Computed values

[InF₄(H₂O)₂]⁻(aq), singlet with an octahedral ligand arrangement by B3LYP-D4/C-PCM with 12 explicit outer waters => mean distance from indium to the coordinated fluorine atoms 2.106 angstrom, d_avg(In–OH₂) 2.222 angstrom, number of solute–H···OH₂ hydrogen bonds to the outer waters 4, number of HOH···solute hydrogen bonds from the outer waters 7
amorphous mixed oxide of indium, gallium and zinc in the atomic proportions 1:3:6, O atom (bonded to 1 In, 1 Ga and 1 Zn; 3.98 Å from the defect) at an O vacancy holding one H (charge -1; as H on metal; the missing O was bonded to 1 Ga and 2 Zn; nearest metals Ga at 1.5 Å, Zn at 1.7 Å, Zn at 1.8 Å, Zn at 2.7 Å and Ga at 3.3 Å) by HSE06 on r2SCAN geometries (remark: such values missed their lab check; a learned potential made the glass; metals trap two of the electrons, and in HSE06 such forms are almost never as stable as charge +1) => ¹⁷O C_Q 5.56 MHz
formation of SiF(CH₃)₂(NH₂) and SiH₃(NH₂) from Si(CH₃)₂(NH₂)(NHSiH₃) and HF in aqueous solution, un-ionized molecules at 1 M in pure water, without explicit solvation by DLPNO-CCSD(T)/CBS//B3LYP-D4 plus ωB97M-V/SMD solvation (remark: checked against only a few measurements; the continuum hydrates HF too weakly) => G(products) − G(reactants) at 25 °C -85.4 kJ/mol
Ir (space group Fm-3m), Mo migration by the vacancy mechanism, on Ir's site, paired with a vacancy of Ir by r²SCAN (remark: not checked against measurements; a lower, disordered structure isn't counted) => migration energy for three-dimensional diffusion 2.86 eV, peak energy of the highest impurity–vacancy exchange step, measured from the most strongly bound impurity–vacancy pair 2.86 eV, impurity–vacancy binding energy (positive if attractive) -0.10 eV
gaseous tris(dimethylamino)silane (SiH(NMe2)3), C atom (bonded to 3 H and N; one of 6 alike), isolated molecular species by PBEsol ΔSCF on r2SCAN+rVV10 geometries => C 1s binding energy (referenced to the vacuum level, calibrated to one measured line) 291.10 eV, C 1s BE shift from C with 4 bonded H neighbors in CH₄ vapor 0.26 eV
rock-salt magnesium oxide, beryllium-on-magnesium substitution, charge q = 0, with off-site relaxation of Be, n_def = 1×10²⁰ cm⁻³ by PBEsol (partly with r2SCAN force constants) + T-matrix and Boltzmann transport (remark: the same calculation in r2SCAN missed its lab check) => average rate of phonon scattering by defects at 2 THz 0.72 ns⁻¹, average rate of phonon scattering by defects at 3 THz 3.9 ns⁻¹, average rate of phonon scattering by defects at 4 THz 14 ns⁻¹, average rate of phonon scattering by defects at 6 THz 120 ns⁻¹, average rate of phonon scattering by defects at 8 THz 90 ns⁻¹, average rate of phonon scattering by defects at 12 THz 120 ns⁻¹
amorphous Ga-Zn-O with Ga:Zn = 1:5, O atom (bonded to 1 Ga and 3 Zn; 2.84 Å from the defect) at an O vacancy (charge +2; the missing O was bonded to 1 Ga and 3 Zn; nearest metals Zn at 2.1 Å, Zn at 2.2 Å, Zn at 2.3 Å, Ga at 2.4 Å and Zn at 3.5 Å) by LAK on r2SCAN geometries (remark: such values missed their lab check; a learned potential made the glass; includes a lasting rearrangement of the glass) => ¹⁷O C_Q -4.23 MHz
Al2O3 on Al0.25Ga0.75N(0001), O atom (bonded to 4 Al at 1.83 to 2.01 Å; 2.2 Å from the defect's centre; 2.6 Å into the amorphous Al2O3 from the interface at the Ga face (0001) of Al0.25Ga0.75N) at an O vacancy (charge +2; 0.8 Å into the amorphous Al2O3 from the interface at the Ga face (0001) of Al0.25Ga0.75N) in a stack by HSE06 ΔSCF (remark: atoms' shifts narrowly missed their lab check; one small model of the interface; the glass has partly ordered) => O 1s binding energy shift with respect to the same atom without the defect 1.43 eV
cubic trinickel silicide (space group Pm3̄m), interstitial carbon atom by PBEsol + defect scattering theory (remark: not checked against measurements; may not be converged with the cell's size) => residual resistivity increase per at.% of defects, dilute limit 44.3 μΩ cm per at.%
the gas-phase reaction BMe2(NC4H8) → BMe2 + NC4H8, NC4H8: pyrrolidino by CCSD(T)//PBE0-D3(BJ) (remark: not checked against measurements) => reaction enthalpy for bond cleavage at 298 K 520.4 kJ/mol
dried amorphous SiO2, with strained, exposed Si and 1.4 free OH per nm², C atom (bonded to 3 H and Si; one of 3 alike) of intact adsorbed SiMe3(OMe), coverage 0.69 per nm² by r2SCAN on r2SCAN+rVV10 geometries (remark: one small patch, and a learned potential made the glass; the surface is metastable, as it has a lower form) => ground-state Bader charge of C -0.77 e, final-state Bader charge of C, including the core-hole charge -1.42 e, increase in the adsorbate's Bader electron population with the core hole (an overestimate of the charge transfer) 0.07, CLS_max − CLS_min for C 1s over like atoms (initial state) 0.23 eV
gaseous Mo(iPrCp)2H2, name: dihydridobis(isopropylcyclopentadienyl)molybdenum by PBE0-D3(BJ)//ωB97X-D3(BJ) (remark: not checked against measurements; the ion is at best metastable) => adiabatic electron affinity -0.49 eV, anion VDE 0.65 eV
pseudomorphic Au on single-layer WSe₂, overlayer coverage Θ = 1 monolayer by r2SCAN+rVV10 => work function 5.99 eV, min. distance, first deposited layer to substrate selenium atoms 2.81 angstrom, net Bader charge per atom of the first layer -0.03 e, absolute Hirshfeld spin moment per atom of the top layer 0.00 μ_B, top-layer d-band center, εd − EF -2.42 eV
AlN (wurtzite), Y content 33.3% of cation sites, (0001) film, εxx = εyy = +3%, single SQS cell (Al₃₂Y₁₆N₄₈) by LDA (remark: not checked against measurements) => a 3.424 angstrom, lattice parameter c 4.930 angstrom
SiO₂-on-Si₃N₄ structure, N atom (bonded to 1 H at 1.01 Å and 2 Si at 1.71 to 1.75 Å; 5.1 Å from the defect's centre; 2.9 Å into the amorphous Si3N4 from the interface) at an N vacancy (charge -1; 5.8 Å into the amorphous Si3N4 from the interface) in a stack by HSE06 (remark: one small model of the interface) => IAO partial charge on N in the ground state -1.03 e
wurtzite-type AlN with magnesium substituted on 16.7% and silicon on 16.7% of the cation sites, (0001) film, εxx = εyy = -2%, single SQS cell (Al₃₂Mg₈Si₈N₄₈) by r2SCAN+rVV10 => average Born dynamical charge of Al transverse to the c axis 2.54 e, average Born effective charge of Al along the c axis 2.68 e, average Born dynamical charge of Mg transverse to the c axis 1.82 e, average Born effective charge of Mg along the c axis 1.95 e, average Born dynamical charge of Si transverse to the c axis 3.08 e, average Born effective charge of Si along the c axis 3.18 e
zinc-blende gallium phosphide, carbon-on-gallium substitution, under the most favourable growth conditions for the dopant, Δμ_C = 0 eV and Δμ_Ga = -1.05 eV relative to the elemental phases by r2SCAN with HSE06 band edges (remark: not checked against measurements) => E_f(q = +1, EF = E_VBM) 2.90 eV, E_f(q = 0, EF = E_VBM) 3.91 eV, E_f(q = -1, EF = E_VBM) 5.29 eV, formation energy with the Fermi level at midgap 3.91 eV
wurtzite GaN with Y on 8.33% of the cation sites, (0001) film at -3% biaxial strain, one quasi-random Ga44Y4N48 cell by r2SCAN+rVV10 => average Born dynamical charge of Ga transverse to the c axis 2.61 e, average Born effective charge of Ga along the c axis 2.78 e, average Born dynamical charge of Y transverse to the c axis 3.29 e, average Born effective charge of Y along the c axis 3.40 e, average Born dynamical charge of N transverse to the c axis -2.67 e, average Born effective charge of N along the c axis -2.83 e
antimonselite (antimony selenide), sodium-on-antimony substitution, Wyckoff 4c, CN = 6 (Se), d_avg = 2.95 Å by DD-RSH-CAM => nearest-neighbour Na–Se distance, charge state 0 2.89 angstrom, sodium displacement from the lattice site in the 0 charge state 0.59 angstrom, nearest-neighbour Na–Se distance, charge state -2 2.89 angstrom, sodium displacement from the lattice site in the -2 charge state 0.23 angstrom
SiH* on Mo(321), A = 1.11 nm² by optB88-vdW//rev-vdW-DF2 => mean reaction energy per adsorbate for forming the adlayer from SiH₄(g) and H₂(g), at 0.9 nm⁻² -1.69 eV, mean reaction energy per adsorbate for forming the adlayer from SiH₄(g) and H₂(g), at 3.6 nm⁻² -1.63 eV, mean reaction energy per adsorbate for forming the adlayer from SiH₄(g) and H₂(g), at 5.4 nm⁻² -1.53 eV, mean reaction energy per adsorbate for forming the adlayer from SiH₄(g) and H₂(g), at 7.2 nm⁻² -1.44 eV, mean reaction energy per adsorbate for forming the adlayer from SiH₄(g) and H₂(g), at 9.0 nm⁻² -1.36 eV, mean reaction energy per adsorbate for forming the adlayer from SiH₄(g) and H₂(g), at 10.8 nm⁻² -1.32 eV
reaction Sc(Me-amd)3(g) + 3 AlH3(N(CH3)3)(g) → Al3Sc(s) + 3 N(CH3)3(g) + 3 CH3CHNCH3(g) + 3 HCN(g) + 6 H2(g), Me-amd: N,N'-dimethylacetamidinate by RPBE//rev-vdW-DF2 (remark: this method missed its lab check, putting depositions too far uphill) => electronic energy of reaction 5.76 eV, ΔrG at 200 °C, pi = 1 bar for every gas -2.21 eV, ΔrG at 300 °C, pi = 1 bar for every gas -3.68 eV, ΔrG at 400 °C, pi = 1 bar for every gas -5.15 eV
Si/Ti-terminated Ti₅Si₃(0001) with one Ti atom 0.2 Å below the surface replaced by Al by rev-vdW-DF2 => perpendicular height of aluminum measured from the outermost atoms of the clean surface -0.28 angstrom, distance of Al from the ideal lattice position 0.22 angstrom, closest aluminum–silicon contact distance 2.59 angstrom, closest aluminum–titanium contact distance 2.96 angstrom, atoms-in-molecules (AIM) charge of aluminum 0.77 e, largest host-lattice atomic displacement u_max 0.14 angstrom
c-silicon, substitutional antimony, charge +1, atom: Si with 3 Si at 2.35 Å and 1 Sb at 2.56 Å, 2.6 Å from the defect by PBEsol ΔSCF on r2SCAN geometries (remark: such values missed their lab check; one k-point can split like atoms by about 0.3 eV; the frozen core may make Si's shifts 10 to 20% too large) => ΔEB(Si 2p) relative to the perfect crystal 0.55 eV
tetragonal Ir1 Li1 Sn4 (space group I4/mcm), after r2SCAN structural relaxation by PBEsol + Boltzmann transport with a constant mean free path (remark: not checked against measurements) => transverse orbital magnetoresistance ratio averaged over three axes for field times mean free path of 100 T nm 6.1 %, transverse orbital magnetoresistance ratio averaged over three axes for field times mean free path of 1000 T nm 180 %, ordinary (orbital) longitudinal magnetoresistance averaged over three axes at a field–mean-free-path product of 100 T nm 2.9 %, ordinary (orbital) longitudinal magnetoresistance averaged over three axes at a field–mean-free-path product of 1000 T nm 36 %